NaAsP₂O₇ in P1; DFT-r2SCAN; volume: 12.6 Å3/atom